Q: What does HSE06@PBE give for a (100) thin film of aluminum(III) oxide (Al2O3) (thickness ≈ 12 Å)?
A: The calculated E_gap is 6.2 eV.

Task: estimate the DFT (r2SCAN) result for the (010) surface of ZnGeN2 (P21/c) (6.4 Å film).
Answer: calculated E_gap 1.8 eV
In experiments on bulk ZnGeN2 (Pna21), the band gap is 3.3 eV (approximate value).

Q: What does PBE+D3(BJ) give for ZrAsBr (P3m1)?
A: The calculated E_gap is 1.3 eV.

Q: What does hybrid DFT (HSE06) give for Al3InP2As2 (P1, No. 1)?
A: The calculated E_gap is 2.2 eV.

Task: estimate the HSE06@PBE result for a two-dimensional crystal of ordered W0.5Mo0.5Te2 (Pmma, No. 51) (number of layers: 3).
Answer: calculated E_gap 1.3 eV

Q: What does DFT (LDA) give for the (110) surface of NaBS2 (P21/c) (8.5 Å film)?
A: The calculated E_gap is 2.0 eV.

Q: What does DFT (LDA) give for a two-dimensional crystal of germanium(II) selenide (GeSe)?
A: The calculated E_gap is 1.1 eV.

Task: estimate the r2SCAN+D3(BJ) result for α-tin(II) oxide (remark: doubtful: so small a gap may close between the k-points).
Answer: calculated E_gap 0.0 eV
Measurements on it find a band gap of 0.7 eV (indirect, optical absorption).

Q: What does HSE06@PBE give for bismuth orthotantalate (BiTaO4) (I41/amd, No. 141)?
A: The calculated E_gap is 4.0 eV.
When BiTaO4 (phase not stated) is measured, the band gap is 2.7 eV.

Q: What does HSE06@PBE give for a sheet of CdI2-type MgI2 (P-3m1) (2 layers)?
A: The calculated E_gap is 4.6 eV.

Q: What does GLLB-SC give for a two-dimensional crystal of germanium(II) telluride (GeTe)?
A: The calculated E_gap is 1.4 eV.

Task: estimate the DFT (LDA) result for a W2Mo(010) slab (Fmmm, No. 69) (8.9-Å-thick slab).
Answer: calculated E_gap 0.0 eV

Task: estimate the rev-vdW-DF2 result for FeAlO2Cl2 (Pmm2, No. 25) (remark: not the ground state).
Answer: calculated E_gap 0.0 eV

Task: estimate the PBE+D3(BJ) result for an AuSbTe2(11-20) slab (R3m, No. 160) (4.1-Å-thick slab).
Answer: calculated E_gap 0.1 eV

Task: estimate the PBE0@PBE result for CsRbPt3S4 (Fmm2).
Answer: calculated E_gap 3.3 eV

Q: What does DFT (LDA) give for rutile osmium(IV) oxide?
A: The calculated E_gap is 0.0 eV.

Q: What does GW (G0W0 from PBE) give for Sb2SeSI2 (Pmn21, No. 31)?
A: The calculated E_gap is 1.8 eV.

Q: What does WC give for RbO3Br (R3m, No. 160)?
A: The calculated E_gap is 3.2 eV.

Q: What does DFT-PBE give for La4Te3SO4 (Cm)?
A: The calculated E_gap is 0.0 eV.

Q: What does DFT-PBEsol give for AlBN2 (P3m1, No. 156)?
A: The calculated E_gap is 3.9 eV.

Q: What does HSE06@PBE give for a GaAl2P3(11-20) slab (P3m1, No. 156) (5.8-Å-thick slab)?
A: The calculated E_gap is 1.2 eV.

Q: What does HSEsol give for wurtzite cadmium(II) selenide (P63mc, No. 186)?
A: The calculated E_gap is 1.6 eV.
Measurements on it find a band gap of 1.74 eV (hexagonal).

Q: What does PBE0@PBE give for a beta-gallium sesquioxide(100) slab (12.1-Å-thick slab)?
A: The calculated E_gap is 4.4 eV.
Measurements on bulk Ga2O3 (β, C2/m) find an optical gap of 4.7 eV (single crystal, (100) face, UV transmission).

Q: What does GLLB-SC give for PbSnSSe (R3m, No. 160)?
A: The calculated E_gap is 0.4 eV.